RbPbBr3 (rubidium lead tribromide) (Cmcm, orthorhombic) / a search for hops corrected in HSE06 (with a learned potential, which alone relaxed some or all structures) / E_m(V_Br) along the lowest-barrier path (HSE06) 0.288 eV